[DFT (PBEsol)] monoclinic Ge4S2SeTe (Pm), superlattice period 2 + 2: cell volume per atom = 22 Å3/atom
[PBE+D3(BJ)] S2SiTa2, freestanding sheet, parallel-stacked bilayer, S on top of Si: calculated band gap E_g = 0.0 eV
[PBE+D3(BJ)] MgCl2, sheet, two layers, parallel, Cl over Cl: bilayer binding energy = 0.133 J/m2
[DFT (PBEsol)] monoclinic HfN4Ta2Ti (P2/m): average DOS within approximately ±0.4 eV of the Fermi level = 0.392 states/eV per atom
[MACE-MPA-0+D3(BJ) (machine-learned potential)] In3GaTe2S2 (P3m1): c44 = 6.00 GPa, maximum zone-centre phonon frequency ω_max of the modelled cell = 261.8 1/cm, Poisson's ratio ν_H in the Hill approximation = 0.311
[DFT (LDA)] cubic nickel disilicide (NiSi2) (Fm-3m): calculated band gap E_g = 0.0 eV
[revPBE+D3(BJ)] SrGaSi (Pmna), 2 + 2 superlattice (remark: doubtful: it includes the strain energy of another functional's geometry): E_f = -0.4 eV atom⁻¹
[DFT (r2SCAN)] tetragonal AlAs2GaIn2Sb2 (P-4m2), superlattice period 4 + 4: E_f = -0.3 eV atom⁻¹
[DFT (PBEsol)] orthorhombic CdPdTiZn (Pmm2): cell length a = 2.991 Å, lattice parameter b = 4.588 Å, unit-cell parameter c = 4.658 Å, D_calc = 8.624 g/cm³, mean nearest-neighbor separation = 2.713 Å, mean Ti–neighbor distance (12 nearest neighbors) = 2.839 Å
[r2SCAN+rVV10] HgPbTe2, freestanding sheet, bilayer, parallel stacking, Te above a hollow site: calculated lowest direct band-gap energy E_dir = 0.642 eV
[DFT (LDA)] orthorhombic calcium bromide chloride (CaBrCl) (P2_12_12), superlattice period 2 + 2: cell volume per atom = 28 Å3/atom
[DFT (PBEsol)] orthorhombic HgSeTeZn (Pmm2): cell volume per atom = 28 Å3/atom